First-principles data

At the PBEsol on rescaled r²SCAN geometries level, a suspended (11-20)-oriented film, 2.94 nm in thickness, of tantalum mononitride [#187] (20 atomic layers, 300 K, current along [1-100]) (remark: not checked against measurements) shows a width-normalized ballistic conductance of 3.98 G₀/nm, a Sharvin conductance per unit area of 0.105 ×10¹⁵ S/m², a ballistic conductance per unit area relative to bulk of 2.27, a conductivity ratio σ/σ_bulk assuming equal, constant relaxation times of 1.41 and a percentage of ballistic conductance carried by majority-spin electrons of 66 %.
According to r2SCAN, Pd at the (21-31) twin boundary in hcp Ru (substituting for Ru 0.2 Å from the boundary plane, one solute atom per 0.93 nm²) (remark: this method missed its lab check) has a dopant or impurity segregation energy, bulk Ru substitutional site as zero (negative if trapped) of -0.54 eV.
According to optB88-vdW//rev-vdW-DF2, the reaction (Cp)* → CHCHCHCHCH* on Co/Si-terminated CoSi2(110) (remark: the same calculation in rev-vdW-DF2 missed its lab check) has an activation barrier relative to the adsorbed reactant of 0.94 eV.
At the PBEsol level, grain boundary diffusion of As along the Σ5 (310)[001] symmetric tilt grain boundary in fcc Rh (remark: the same calculation in r2SCAN missed its lab check; may depend on the cell's width) shows a diffusion barrier of the As interstitial or interstitialcy along [001] of 1.42 eV and a diffusion barrier of the As interstitial or interstitialcy along [1-30] of 1.72 eV.
At the r2SCAN level, an O(C)-C(Si) pair in 3C-carborundum [#216] (3C polytype, charge +2, C3v symmetry, atom: the defect's C, with 3 C as neighbours) shows an ω_E (stiffest axis, all other atoms clamped) of 836 cm-1, a second-highest vibrational wavenumber from the single-atom partial Hessian (all other atoms frozen) of 835 cm-1 and an Einstein-oscillator wavenumber ν̃_E for one atom vibrating along its axis of smallest force constant in an otherwise rigid lattice of 703 cm-1.
At the harmonic transition-state theory on optB88-vdW//rev-vdW-DF2 level, the reaction Si2H6* + Cl* → SiH3SiH2* + HCl* on Si-terminated MnP-type RhSi(011) (axes b < a < c) precovered with 8.8 Cl per nm² (1.58 nm² cell) (remark: the same calculation in rev-vdW-DF2 missed its lab check on clean surfaces' barriers; an adsorbed state may be short-lived; a lower minimum lies just before the saddle; DFT didn't follow the whole path) shows a log10(k_f/s⁻¹) at 200 °C, per site at unit coverages of 1.2, a log10(k_f/s⁻¹) at 300 °C, per site at unit coverages of 2.8 and a log10(k_f/s⁻¹) at 400 °C, per site at unit coverages of 4.0.
At the HSE06-D3(BJ)//r²SCAN+rVV10 level, the etch step (*Si)2(*SiH)Si(OH) + HF(g) + HF(g) → (*Si)2SiF(OH) + *SiH2 + HF(g) (HF breaking the Si-Si dimer bond, with a second HF as the proton's relay) on Si(100)-(2×1):H,OH in which every dimer carries one OH and one H and every OH sits on the same side of the row (1.18 nm² cell) (remark: not checked against measurements; the surface is metastable, as it has a lower form) shows an E_coads of both molecules before reaction (negative if bound) of -1.37 eV, a reaction energy from the separated reactants to the separated products of -1.25 eV, a ΔE_rxn (separated reactants → separated products, most favourable site found) of -1.31 eV, an E(adsorbed products) − E(separated reactants) of -1.73 eV and a reaction energy of the product desorption step of 0.48 eV.
At the BEEF-vdW on rev-vdW-DF2 geometries level, an ordered monolayer of the carboxylic acid C8H8O2 (R-COOH → RCOO* + ½ H2, R = benzyl) on pristine (110) facet of Mo (3.58 molecules per nm², 1 per cell) (remark: this kind of calculation missed its lab check; such changes were mostly too negative; a carboxylate has bent over, and binds through its carbon too) shows a work function change upon coating of -0.58 eV.
At the r²SCAN ΔSCF level, a Li(i)-Be(Ga) pair in α-gallium(III) nitride (charge 0, atom: Be with 4 N at 1.70 to 1.97 Å and 1 Li at 2.10 Å, part of the defect) (remark: such values missed their lab check, which had only other elements; functionals differ on Be's initial-state shifts) shows a Be 1s BE shift due to initial-state effects, relative to the Be-on-Ga defect at q = -1 of 0.70 eV and a final-state relaxation contribution to the Be 1s BE shift (reference: Be on the Ga sublattice at charge -1) of -0.01 eV.
According to HSE06, a V(As)-Si(As) pair in zinc-blende gallium(III) arsenide (net spin 0 μB at charge 0 and 1 μB at charge -1) (remark: one charge is never the lowest (negative U); such energies were too low in their lab check) has a vertical photoionization energy for electron emission from charge state -1 of 0.63 eV and a vertical emission energy for radiative hole capture at charge state -1 of 0.72 eV.
At the HSE06 on r²SCAN geometries level, a Ga atom (bonded to 5 O; 2.38 Å from the defect) at interstitial H (charge +1; as a hydroxyl; nearest metals Ga at 2.4 Å, Ga at 2.5 Å, In at 2.7 Å, Ga at 2.9 Å and Ga at 3.0 Å) in amorphous phase of In-Ga-Zn-O with 2:3:1 cation stoichiometry (remark: such values missed their lab check; a learned potential made the glass) shows a ⁷¹Ga C_Q of -8.4 MHz.
According to ωB97M-V/SMD//B3LYP-D4, the formation of NH3 and AlCl2(OH)(H2O) from H2O and AlCl2(NH2)(H2O) in aqueous solution (undissociated molecules at 1 mol/L in pure water, no explicit solvent) (remark: checked against only a few measurements) has a reaction Gibbs energy Δ_rG at 25 °C of 32.7 kJ mol⁻¹ and a ΔE_elec of reaction of 48.8 kJ mol⁻¹.
At the r2SCAN level, an O vacancy with extra NH, near the a-HfO2/a-InGaZn4O7 interface (0.2 Å into the amorphous HfO2 from interface 1) (remark: one site in one model; the glass itself may hold the carrier; the passivant doesn't stay bonded at the defect; the defect moves or rebonds away from this site; includes a wider rearrangement of the stack; its depth differs with its charge; the same calculation in HSE06 missed its lab check) shows an E(+4/+3) − E_V, with E_V of amorphous InGaZn4O7 of 0.55 eV.
According to HSE06, an O vacancy with added 2 H near the interface of amorphous HfO2 on amorphous SiO2 (2.0 Å into the amorphous HfO2 from interface 1) (remark: one site in one model; this method missed its lab check) has an isotropic Hf-177 hyperfine coupling constant of the atom with the largest spin density, charge state +1 of 214.6 MHz.
According to r2SCAN, an O atom (bonded to 4 Zn; to 3 Zn without the defect; 3.35 Å from the defect) at interstitial H (charge -1; as a hydroxyl; nearest metals Zn at 2.4 Å, Zn at 2.5 Å, Zn at 2.5 Å, Zn at 2.8 Å and Zn at 3.1 Å) in amorphous Ga-Zn-O with Ga:Zn = 1:5 (remark: such values missed their lab check; a learned potential made the glass; it may ionize in a larger cell; metals trap two of the electrons, and in HSE06 such forms are almost never as stable as charge +1) has a ¹⁷O quadrupolar coupling constant C_Q of 1.90 MHz and a η (EFG) of 0.89.
According to optB86b-vdW on r²SCAN geometries, Ga impurity in pentatitanium trisilicide [#193] (rich limits set by the pure elements or spontaneous vacancies, ignoring other compounds) (remark: the same calculation in r2SCAN missed its lab check; this route is in doubt) has an equilibrium E_a for Ti-vacancy-assisted diffusion from the ground-state site, Ti-rich of 7.84 eV and an equilibrium E_a for Ti-vacancy-assisted diffusion from the ground-state site, Si-rich of 3.79 eV.